r2SCAN predicts that Ti2Ir2SiGe (P-6m2) (remark: doubtful: the cell and its end members may not have kept one structure) has a ΔE_mix vs. P6̄m2 TiIrGe and P6̄m2 TiIrSi of 6.621 meV atom⁻¹.